chlorine-terminated Si(001)-2×1 surface, in-plane strain +3.0% (positive = tensile), reaction C (second layer) + Si (top layer) → C (top layer) + Si (second layer) (direct exchange between the top two layers; the two bonded atoms swap places directly, with no adatom or vacancy to help), 2.51 nm² cell
functional: r2SCAN+rVV10
remark: not checked against measurements
reaction energy: 1.18 eV

a 5-layer stack of MoS2 in AbA BcB CaC AcA CbC stacking, sites lettered from the bottom, anions in capitals
functional: r2SCAN+rVV10
remark: not checked against measurements
atom-averaged electrostatic potential of layer 5 minus that of layer 4 (counting from the bottom): -61.7 mV
interlayer charge transfer (electrons moving from layer 4 up to layer 5): 1.78 ×10¹² cm⁻²